First-principles data

Within HSEsol, Zr2V3Ir (space group R-3m) is found to have an atomic volume of 16 A^3/atom.
Within PET-OMat-S (machine-learned potential), V4CrRh (space group P2/m) is found to have an atomic volume of 13 A^3/atom.
Ta2WCu (space group P4/mmm) was studied in EAM (force field) (remark: doubtful: it relaxed to a cell whose proportions differ from the given one's by over 8%), where its atomic volume equals 16 A^3/atom.
SrPb<sub>4</sub>Se<sub>5</sub> (space group Immm, No. 71) was studied in DFT-r2SCAN, where its atomic volume equals 30 A^3/atom.